First-principles data

OH-terminated α-cristobalite SiO₂(101) with 4.9 OH nm⁻² as single silanols, reaction O-SiHMe(OEt)* + H2O → O-SiHMe(OH)* + EtOH (co-reactant's ligand exchange; following O-H* + SiHMe(OEt)2 → O-SiHMe(OEt)* + EtOH; the grafted Si is bonded to one O of the surface), slab area 1.63 nm² per cell by transition-state theory on r²SCAN+rVV10 (remark: this method missed its lab check on barriers; a higher saddle may lie on the way) -> common logarithm of the reaction rate in s⁻¹ per open site under 1 Torr of reactant gas at 100 °C -4.4, common logarithm of the reaction rate in s⁻¹ per open site under 1 Torr of reactant gas at 200 °C -3.4, common logarithm of the reaction rate in s⁻¹ per open site under 1 Torr of reactant gas at 300 °C -2.8, common logarithm of the reaction rate in s⁻¹ per open site under 1 Torr of reactant gas at 400 °C -2.4, log10 of the rate constant (s⁻¹) for reaction from the adsorbed state at 100 °C -2.8, log10 of the rate constant (s⁻¹) for reaction from the adsorbed state at 200 °C 0.2